At the r²SCAN level, an Er atom occupying an Y lattice site (ErY) in rhombohedral yttrium oxide fluoride (remark: this charge state isn't settled) shows a nearest-neighbour distance d_NN of Er (neighbour: F), charge +2 of 2.13 Å, an Er off-site displacement, q = +2 of 0.24 Å, a nearest-neighbour distance d_NN of Er (neighbour: O), charge +1 of 2.22 Å and an Er off-site displacement, q = +1 of 0.15 Å.